We ran r2SCAN+U on CrMgBiO5 (P21/c) and found that its μ_0M_s is 0.11 T. We ran r²SCAN on Sn3Ir2RhMg3 (P-62m) and found that its V/N is 17.9 Å³ per atom.